Calculated properties

| crystal | symmetry | system | measured | functional | remark | result |
|---|---|---|---|---|---|---|
| Mg6ZnO7 | R-3m | N substituting for O (site 2 of 4), 14.3% N | - | DFT (PBEsol) | doubtful: the moment doesn't fit the electron count, so bands are partly filled on this k-mesh | net spin moment of the cell 0.679 μB; largest spin moment on one atom 0.466 μB |
| GaAs (gallium arsenide) | - | - | shear modulus 48.8 GPa (zincblende, isotropic polycrystal average), Young's modulus 120 GPa (zincblende), C11 118.77 GPa (zincblende, single crystal, 298 K, adiabatic), C12 53.2 GPa (zincblende, single crystal, pure), C44 59.6 GPa (zincblende), Poisson's ratio 0.24 | GFN1-xTB (tight binding) | - | shear modulus (Hill average) 26.15 GPa; Young's modulus (Hill average) 67.92 GPa; elastic constant C11 82.70 GPa; elastic constant C12 43.02 GPa; elastic constant C44 31.45 GPa; Poisson's ratio (Hill average) 0.299 |
| SrBiSbO₆(112̄0) slab | P312, #149 | 8.2 Å film | - | HSE06@PBE | - | calculated smallest direct gap 2.595 eV |
| Sr2PbO4-type Cd₂SnO₄(010) slab | - | 5.0 Å film | - | DFT-LDA | - | surface energy 1.3 J/m2 |
| Al3AsSb2 | P3m1 | Si substituting for Sb (site 4 of 4), 6.25% Si | - | DFT (PBEsol) | doubtful | net spin moment of the cell 0.292 μB; largest spin moment on one atom 0.013 μB |
| MgAg₃ intermetallic | I4/mmm, #139 | - | - | DFT (PBEsol) | - | energy of formation -0.2 eV/atom |
| WZrS₃Se | P3m1, #156 | neutral Zr antisite on the W site, 24-atom cell, from the pure elements | - | r2SCAN+D3(BJ) | - | defect formation energy -1.9 eV |
| Al₄AsP₂Sb | Amm2, #38 | - | - | PET-MAD-S 1.6 (machine-learned potential) | - | volume 23 Å³/atom |
| LaYNb₂O₈ (lanthanum yttrium niobium oxide) | C2, #5 | neutral Nb self-interstitial, 24-atom cell, from the pure elements | - | r2SCAN meta-GGA | - | defect formation energy 2.8 eV |
| InGaSe₂ (indium gallium selenide) | P3̄m1, #164 | neutral H in an interstitial position, 32-atom cell, from the pure elements | - | rev-vdW-DF2 | - | defect formation energy 1.2 eV |
| Zn4SeTe3 | Amm2 | - | - | MACE-MPA-0 (machine-learned potential) | - | energy of formation -0.5 eV/atom |
| SnSi₂S₆ | C2, #5 | - | - | MACE-MPA-0 (machine-learned potential) | - | shear modulus (Hill average) 14.35 GPa; Young's modulus (Hill average) 36.19 GPa; highest zone-centre vibration of the computed cell 451.2 cm⁻¹; Poisson's ratio (Hill average) 0.262; longitudinal speed of sound in a polycrystal 4.012 km/s; transverse speed of sound in a polycrystal 2.280 km/s |